First-principles data

- SnPbGe<sub>4</sub>S<sub>2</sub>Te<sub>4</sub> (Cm, monoclinic): DFT (LDA) effective mass of electrons 0.21 m_0
- YIn<sub>2</sub>AlN<sub>4</sub> (Pmm2, orthorhombic): DFT (r2SCAN) effective mass of electrons 0.20 m_0
- CsLi<sub>2</sub>Au<sub>3</sub>Br<sub>6</sub> (C2/m, monoclinic): MS-B86bl effective mass of electrons 0.37 m_0
- CsKCd<sub>2</sub>OSe<sub>2</sub> (Cm, monoclinic): r2SCAN+D3(BJ) effective mass of electrons 0.24 m_0
- RbKSe (Pnma, orthorhombic): DFT (PBEsol) effective mass of electrons 0.26 m_0
- CuInGa4S8 (P-42m): DFT (PBEsol) effective mass of electrons 0.18 m_0
- CsCaP (P-62m, hexagonal): TASK effective mass of electrons 0.34 m_0
- HgMg<sub>4</sub>STe<sub>4</sub> (R3m, rhombohedral): DFT (PBEsol) effective mass of electrons 0.10 m_0
- YTi<sub>2</sub>TaO<sub>8</sub> (I-4m2, tetragonal): GAM effective mass of electrons 1.09 m_0
- MgV<sub>2</sub>I<sub>6</sub> (C2/m, monoclinic): HSE06+D3(BJ) (remark: doubtful) effective mass of electrons 0.59 m_0
- Sr<sub>2</sub>AuP (R3m, rhombohedral): DFT (PBEsol) effective mass of electrons 0.36 m_0
- SrLi<sub>2</sub>Te<sub>2</sub> (I4/mmm, tetragonal): DFT (LDA) (remark: doubtful) effective mass of electrons 0.32 m_0
- RbTlPb<sub>2</sub>Cl<sub>6</sub> (R3, rhombohedral): DFT (r2SCAN) effective mass of electrons 1.03 m_0
- MgB<sub>2</sub>GeO<sub>6</sub> (R-3, rhombohedral): HLE16 (remark: doubtful) effective mass of electrons 1.34 m_0
- PtSiS (Pca2<sub>1</sub>, orthorhombic): HLE17 effective mass of electrons 0.22 m_0
- MgBeGe2As2P2 (C2): optPBE-vdW effective mass of electrons 0.21 m_0